Calculated properties

Task: estimate the rVV10 result for ordered HfTe1.25S0.75 (Cm, #8).
Answer: mixing enthalpy with respect to P-3m1 HfS2 and P-3m1 HfTe2 23.21 meV per atom